First-principles data

Formula; Space group; Case; Functional; Remark; Result
Mo3 V3 W2 (1 0 0) surface; Immm; 4.6 Å thin film; DFT (r2SCAN); -; workfunction 4.1 eV
Ge1 In1 S3; -; neutral missing In atom (v(In)) in a sheet, 30-atom host supercell, chemical potentials taken from the elemental phases; hybrid DFT (HSE06); doubtful: it includes the strain energy of another functional's geometry; ΔEf 1.9 eV
Pd2AgGa; P4/mmm; (110) surface, 4.1 Å film; hybrid DFT (HSE06); doubtful; electronic density of states near the Fermi level (within about 0.2 eV) 0.442 states/eV per atom
Rb3NaRu2O8; P-3m1; -; DFT (r2SCAN); -; "unit-cell edge length a 6.053 angstrom; c 7.912 angstrom"
D03 Cu3Al; -; Cr atom occupying a Cu lattice site (Cr(Cu)) (next to 4 Al and 4 Cu), site fraction 1/24; MACE-MPA-0 (machine-learned potential); -; energy of substitution 1.1 eV
Ga1 Ir2 Zn1; P4/mmm; neutral missing Ga atom (v(Ga)), 32-atom host supercell, chemical potentials taken from the elemental phases; DFT (r2SCAN); doubtful; ΔEf 3.1 eV
Li2 Ni1 O3 (0 1 0) surface; C2/m; 4.2 Å thin film; DFT (PBEsol); -; net magnetic moment μ 0.4 μ_B/atom
Ir3 Mo1 Ta2; Pmc21; -; MACE-MPA-0 (machine-learned potential); -; "transverse wave speed cT in a polycrystalline solid 2.467 km/s; elastic-constant Debye temperature TD 328.6 K"
CaSnTeO6; P312; -; DFT (PBEsol); -; hole effective mass (harmonic mean over directions) 3.447 m₀
Ca2 Pd2 Sr1; P4/mbm; -; MACE-MPA-0 (machine-learned potential); -; V/N 27 A^3/atom
Ag3 La1 Zn2; P6/mmm; neutral missing La atom (v(La)), 36-atom host supercell, chemical potentials taken from the elemental phases; DFT (r2SCAN); -; ΔEf 2.5 eV
Ti7As2S2; Imm2; -; v2-sregTM; -; electronic density of states near the Fermi level (within about 0.4 eV) 0.654 states/eV per atom
Cd3ZnSSe3; P3m1; Bi substituting for Se (site 2 of 3), 1 in 12; TASK; doubtful: the moment doesn't fit the electron count, so bands are partly filled on this k-mesh; "total spin moment ms of the cell 0.778 Bohr magnetons; maximum local spin moment 0.203 Bohr magnetons"
In1 Ni2 Zr2 (1 0 0) surface; Cmmm; 7.8 Å thin film; DFT (PBEsol); -; electronic density of states near the Fermi level (within about 0.2 eV) 0.952 states/eV per atom
Fr1 In1 O2 (1 1 0) surface; I-42d; 6.7 Å thin film; r2SCAN+rVV10; -; electron affinity (EA) 3.0 eV
La1 O6 Os1 Ra2 (1 1 0) surface; Fm-3m; 6.1 Å thin film; DFT (r2SCAN); not the ground state; "mean NN distance 2.147 angstrom; height difference between the highest and lowest nuclei in the film 4.991 angstrom; shortest nearest-neighbor distance 1.856 angstrom"
Mg2 Pb4 S5 Sn2 Te3; P1; -; DFT (r2SCAN); -; calculated energy band gap 0.9 eV
Ba3YSb3; C2/c; Ti substituting for Y, 1 in 4; r2SCAN+rVV10; -; "total spin moment ms of the cell 1 Bohr magnetons; maximum local spin moment 1.041 Bohr magnetons"
Ca3TaN3; Cmcm; (001) surface, 10.2 Å film; DFT (PBEsol); -; ionization energy 3.2 eV
Co2PtNi2; R-3m; (10-11) surface, 4.4 Å film; DFT (LDA); -; workfunction 5.0 eV
TlSe-type InGaTe2 (1 0 0) surface; -; 4.1 Å thin film; DFT (PBEsol); -; electron affinity (EA) 4.5 eV
C7 Hf2 Ta2 V3; R3m; N atom occupying a C lattice site (N(C)) (site 5 of 7), doped with 14.3% nitrogen; DFT (r2SCAN); -; "unit-cell edge length a 3.109 angstrom; c 52.68 angstrom; mean dopant-site bond length (CN = 6) 2.216 angstrom; ΔV/V (per-atom volumes) -0.503 %"
Cs1 Te5 Ti1 U1; Pmma; neutral interstitial H (H(i)), 32 atoms/cell; DFT (PBEsol); -; maximum atomic displacement in the host lattice 0.267 angstrom
La1 Ni3 Pt2; P6/mmm; -; r2SCAN+rVV10; -; calculated energy band gap 0.0 eV
Al3 Ga5 P8; Cm; neutral missing P atom (v(P)) (site 5 of 8), 32 atoms/cell; DFT (r2SCAN); doubtful; "total spin moment ms of the cell 0.111 Bohr magnetons; maximum local spin moment 0.022 Bohr magnetons"
Y8Ge5Te; I-4; Sb substituting for Ge (site 1 of 2), 1 in 10; TM; -; electronic density of states near the Fermi level (within about 0.4 eV) 0.723 states/eV per atom
Ga1 O1 Ti3 (1 1 0) surface; Cmcm; 11.8 Å thin film; DFT (r2SCAN); -; workfunction 3.6 eV
Mg4 S5 Te3 Zn4; P3m1; -; hybrid DFT (HSE06); -; "calculated maximum gap around the Fermi energy 1.067 eV; calculated gap between the highest occupied and lowest unoccupied levels 1.067 eV"
Pt2 S2 Se1 Te1; P3m1; Sb atom occupying a Te lattice site (Sb(Te)) (site 2 of 2), site fraction 1/6; rVV10; -; electronic density of states near the Fermi level (within about 0.4 eV) 0.267 states/eV per atom
CrOCl; -; N substituting for O in a sheet, 12.5% N; DFT (r2SCAN); doubtful; electron affinity (EA) 6.3 eV
HfTiGe2O8; Pmmm; S substituting for O (next to 1 Ge and 2 Ti), 3.12% S; LAK; -; "calculated maximum gap around the Fermi energy 1.452 eV; calculated gap between the highest occupied and lowest unoccupied levels 1.452 eV"
Sc4 Zn1; I4/mmm; Li atom occupying a Zn lattice site (Li(Zn)), site fraction 1/5; optPBE-vdW; -; electronic density of states near the Fermi level (within about 0.4 eV) 1.548 states/eV per atom